regular Si-Si bond with 2 added Cl atoms near the nitrided SiO2/Si(001) interface, 1.2 Å into the Si from interface 1 / DFT-HSE06 (remark: one site in one model; a metastable level; includes a wider rearrangement of the stack; the defect moves or rebonds away from this site; this method missed its lab check) / thermodynamic charge-state transition energy (+2/+1) from the top of the silicon valence band: 0.43 eV